Computed values

Task: estimate the HSE06 result for the Sr_Al defect in monoclinic ordered In0.125Al0.875N (Cm, monoclinic) (atomically ordered alloy, substitution at the 2a Wyckoff site, 4 neighbouring N atoms, average site–N distance 1.91 Å).
Answer: closest strontium–nitrogen distance, charge state +1 2.32 Å, off-center distance of the Sr dopant, charge state +1 0.14 Å, closest strontium–nitrogen distance, charge state 0 2.33 Å, off-center distance of the Sr dopant, charge state 0 0.13 Å, closest strontium–nitrogen distance, charge state -1 2.31 Å and off-center distance of the Sr dopant, charge state -1 0.06 Å